Computed values

Q: What does r2SCAN give for H at the Σ5 (210)[001] symmetric tilt grain boundary in fcc Al (interstitial, 2.8 solute atoms per nm²)?
A: The shortest H-Al distance is 1.79 Å and the expansion normal to the boundary, relative to the clean one is 0.11 Å.